Calculated properties

[r²SCAN+rVV10] monoclinic CuHgUI₆ [C2]: absolute value of eQV_zz/h at the mercury nucleus = 192 MHz, highest ν_NQR(Hg) = 96.3 MHz
[r²SCAN+rVV10] monoclinic RbAuPSeS₂ [C2/m], Mössbauer hyperfine parameters of 197Au: Au quadrupole splitting = -5.51 mm/s, main component Vzz of the EFG tensor at Au = -51.8 ×10²¹ V/m², asymmetry parameter of the electric field gradient at Au = 0.12
[r²SCAN] trigonal Li₂SrSiO₄ [P3₁21] (remark: signs depend on the cell's orientation): Pockels tensor component r41 (electronic part) = 0.00 pm/V, Pockels tensor component r11 (electronic part) = -0.09 pm/V
[r²SCAN+rVV10 with HSE06 band edges] NaHF₂(01-12) [R-3m] with a BiOF(001) [P4/nmm] overlayer (remark: this method missed its lab check): conduction band step from NaHF₂ to BiOF = -2.94 eV
[r²SCAN with spin–orbit coupling] hexagonal Ca₂Mg₂CuP₃ [P6₃/mmc], hole carriers (remark: The undoped crystal's own electrons and holes change the coefficient by 10 μV/K or more up to 10¹⁹ per cm³ at 900 K, and the second set's often at heavier doping and lower temperature too. Those values hang on the gap, and on giving electrons and holes the same relaxation time. r2SCAN usually makes a gap too narrow. HSE06 gives these bands a gap of 1.15 eV): maximum PF/τ at 300 K = 9.2 ×10¹⁰ W/(m K² s), maximum PF/τ at 600 K = 20 ×10¹⁰ W/(m K² s), maximum PF/τ at 900 K = 29 ×10¹⁰ W/(m K² s)
[r²SCAN with spin–orbit coupling] tetragonal Sc₂FeAl₄Si₂ [I4/mmm]: magneto-crystalline anisotropy energy density K_MCA = 0.016 MJ/m³, magneto-crystalline anisotropy energy E_MCA = 0.015 meV per magnetic atom
[r²SCAN] monoclinic NiPd₆Pt₂ [C2/m]: average Bader volume of Ni = 10.6 Å3, average Bader volume of Pd = 14.6 Å3, average Bader volume of Pt = 16.8 Å3
[HSE] cubic In₃AlAs₄ [P-43m], As_{In}: (+/2+) double donor level above the valence band = 0.47 eV, (+/2+) double donor level below the conduction band = 0.56 eV, (0/+) donor level above the valence band = 0.83 eV, (0/+) donor level below the conduction band = 0.21 eV
[r²SCAN] monoclinic Ba₆Ge₂N [P2₁/c]: energy offset ΔE to the next same-spin valence band = 0.00 eV
[r²SCAN with spin–orbit coupling] trigonal RbMo(SO₄)₂ [P-3]: mL(Mo) with spins along the c direction = -0.065 Bohr magnetons, orbital magnetic moment of molybdenum with spins along the a axis = -0.070 Bohr magnetons
[r²SCAN] tetragonal Mg₂IrGe₂ [P4/mbm], Mössbauer hyperfine parameters of 193Ir: Ir quadrupole splitting = 4.57 mm/s, main component Vzz of the EFG tensor at Ir = 29.6 ×10²¹ V/m², asymmetry parameter of the electric field gradient at Ir = 0.00
[r²SCAN] Ga3VO7 [R3m]: √⟨u²⟩ per Cartesian component for Ga at 298 K = 0.068 Å, √⟨u²⟩ per Cartesian component for V at 298 K = 0.071 Å, √⟨u²⟩ per Cartesian component for O at 298 K = 0.104 Å
[r²SCAN+rVV10] cubic K₂IrBr₆ [Fm-3m]: density of states at the Fermi level with spin-orbit coupling = 0.13 per eV per atom
[HSE] tetragonal Al₂AsP [P-4m2], Asᵢ (remark: further charges may be stable): (+/3+) transition level above the valence band = 0.18 eV, (0/+) donor level above the valence band = 1.12 eV, (0/+) donor level below the conduction band = 0.80 eV, (-/0) acceptor level above the valence band = 1.17 eV, (-/0) acceptor level below the conduction band = 0.75 eV
[r²SCAN+rVV10] CdZn4Te4S [Imm2]: r.m.s. amplitude of vibration of tellurium parallel to the a axis at 298 K = 0.108 Å, root mean square displacement (RMSD) of Te along the crystallographic b axis at 298 K = 0.106 Å, r.m.s. amplitude of thermal vibration of Te along the c-axis at T = 298 K = 0.109 Å, r.m.s. amplitude of vibration of sulfur parallel to the a axis at 298 K = 0.110 Å, root mean square displacement (RMSD) of S along the crystallographic b axis at 298 K = 0.103 Å, r.m.s. amplitude of thermal vibration of S along the c-axis at T = 298 K = 0.112 Å
[r²SCAN] rhombohedral Ba₆RhPd₂Pt [R3]: main component Vzz of the EFG tensor at Pt = -6.03 ×10²¹ V/m², asymmetry parameter of the electric field gradient at Pt = 0.00